Computed values

In experiments on MnS2 (hauerite, Pa-3), the density is 3.46 g/cm³ (from specific gravity). Calculations on MnS2 (Fd-3m) with PBEsol yield a length of lattice vector a of 9.365 Å, a ρ of 3.852 g cm⁻³, a mean nearest-neighbour distance of 2.308 Å and a shortest interatomic distance of 2.308 Å.

Calculations on SiGeC2 (P-4m2) with r²SCAN yield a volume of 11 Å³ per atom.

With PBE, we obtain for a (111) slab of Rh (Fm-3m) (film thickness 10.9 Å) a specific surface energy of 2.0 J/m2.

Experiment gives AlN (phase not stated) an electron affinity of 1.9 eV (clean surface, approximate). Calculations on a (10-10) slab of layered hexagonal AlN (film thickness 14.3 Å) with r²SCAN yield an electron affinity of 2.4 eV.

With PBEsol, we obtain for the (11-20) surface of Na3I2Br (P-6m2) (4.3 Å film) a specific surface energy of 0.1 J/m2.

With PBE, we obtain for a (110)-oriented slab of InP (approximately 8 Å thick, with As on the outermost P sites) a computed lowest direct bandgap of 1.062 eV.

Calculations on a sheet of Ga4TeSeS2 with LDA (remark: doubtful) yield an ionization potential of 5.6 eV.

Calculations on a (11-20) slab of IrCoNiSi6 (P3m1) (film thickness 5.8 Å) with PBEsol yield a specific surface energy of 1.7 J/m2.